Computed values

| Crystal | Symmetry | System | Theory | Remark | Result | measured |
|---|---|---|---|---|---|---|
| rock-salt hafnium carbide | Fm-3m, #225 | Hf-site Zr, 1 out of 16 | LDA | doubtful | near-Fermi-level density of states (DOS, window half-width ≈ 0.4 eV) 0.143 states/eV per atom | - |
| Ca2BaSb2(11-20) | P-3m1, #164 | thickness t = 5.1 Å | HSE06@PBE | - | electron affinity χ 2.13 eV | - |
| In | Fm-3m | (001) surface, 21.6 Å film | PW91 | - | work function 4.06 eV | In (tetragonal, I4/mmm): work function = 4.12 eV |
| YIn2Ga9N12 | P1 | neutral Ga vacancy (site 4 of 9), 24-atom cell | GGA-PBE | - | calculated widest DOS gap near the Fermi level EF 0.330 eV; calculated E_LUMO − E_HOMO 0.330 eV | - |
| PbSnS2(110) | P4/mmm, #123 | thickness t = 5.9 Å | HSE | - | electron affinity χ 2.59 eV | - |
| ZrSi2 | P21/m | - | GGA-PBEsol | - | calculated band gap 0.00 eV | ZrSi2 (Cmcm): band gap = 0 eV (metallic, no gap) |
| NbTaSc2N4 | P-6m2, #187 | - | PET-MAD-S 1.6 (machine-learned potential) | - | mean atomic volume 10.8 Å^3/atom | - |
| HfVO4 | Cmmm | (100) surface, 13.1 Å film | GGA-PBE | doubtful: it includes the strain energy of another functional's geometry | surface energy σ 0.44 J/m² | - |
| Cu2Ru5NbTa6 | Pm, #6 | - | GGA-PBEsol | - | near-Fermi-level density of states (DOS, window half-width ≈ 0.4 eV) 0.642 states/eV per atom | - |
| monoclinic indium monoselenide | C2/m, #12 | two-dimensional crystal, N = 3 layers | HSE06@PBE | - | calculated Eg^dir 2.009 eV | bulk InSe (layered): smallest direct gap = 1.42 eV (optical) |
| GeSb2Se4 | R3m | - | optB88-vdW | - | mean atomic volume 27.5 Å^3/atom | - |
| Fe2CoCu | Pmmm | - | RPBE | - | magnetic moment 1.52 μB/atom | - |
| ZnYSiN3 | Cc, #9 | - | r2SCANh | - | calculated band gap 3.30 eV | - |
| ordered Ge0.5Sn0.5O2(010) | Cmmm, #65 | thickness t = 13.3 Å | vdW-DF | - | electron affinity χ 6.45 eV | - |
| zinc silicon nitride | P3m1, #156 | Zn-site Ag, doped with 25% silver | GGA-PBE | doubtful | net magnetic moment of the simulation cell (spin only) 0.999 Bohr magnetons; largest atomic spin magnetic moment 0.281 Bohr magnetons | - |
| ThCr2Si2-type Co2ScSi2(100) | - | thickness t = 7.5 Å | GGA-PBE | - | work function 4.43 eV | - |
| Pd5Ti3 | P4/mmm, #123 | - | GGA-PBE | - | unit-cell parameter a 3.302 Å; c 11.52 Å | a = 3.263, c = 11.436 Å (tetragonal tP8) |
| Ni2CoFe2Mn(001) | P2/m, #10 | thickness t = 18.3 Å | WC | - | calculated band gap 0.00 eV | - |
| InGaZnO4 | R3m | - | PBE+D3(BJ) | doubtful: it includes the strain energy of another functional's geometry | heat of formation -1.69 eV/atom | - |
| fluorite-type Al2Cu | Fm-3m | neutral Cu vacancy, 24-atom cell | PBEsol+D3(BJ) | - | near-Fermi-level density of states (DOS, window half-width ≈ 0.4 eV) 0.300 states/eV per atom | - |
| SnZnMgGeO6 | R3, #146 | Zn-site In, 1 out of 4 | PET-OMat-S (machine-learned potential) | - | energy of substitution 0.53 eV | - |
| ordered PbSe0.75S0.25 | Pm-3m, #221 | - | PET-OMAD-S (machine-learned potential) | - | highest Gamma-point phonon wavenumber of the calculated cell 83.22 cm⁻¹ | - |
| NiPtV(110) | Pmmm, #47 | thickness t = 4.3 Å | r²SCAN | - | near-Fermi-level density of states (DOS, window half-width ≈ 0.2 eV) 0.683 states/eV per atom | - |
| AlTaO4 | C2/m | (001) surface, 18.6 Å film | GGA-PBE | - | surface energy σ 0.72 J/m² | - |